Simulation summary

Calculations on AsHgInSe (space group R3m, rhombohedral) with HSE yield a computed E_gap of 0.22 eV.